Simulation summary

r²SCAN+rVV10 gives MoSSe (Cm) an E_f of -0.91 eV atom⁻¹.